* cubic Ge in Fd-3m, As solute atom at an Ge lattice site, coherent TB on (111),, defect charge 0, associated carrier present (high-doping regime), vs. its site in the bulk: PBEsol on rescaled r2SCAN geometries (VASP) (remark: not checked against measurements) E_seg (hexagonal stacking, 1.2 Å from the fault midplane) -0.038 eV, E_site at d = 2.1 Å from the fault center (cubic layer) -0.025 eV
* cubic Si in Fd-3m, Au in an interstitial site at the intrinsic (111) stacking fault, defect charge +1, most favorable bulk site taken as zero: PBEsol on rescaled r2SCAN geometries (VASP) (remark: not checked against measurements) relative energy of the site adjacent to 6 silicon atoms at a distance of 0.0 Å from the middle of the fault -0.274 eV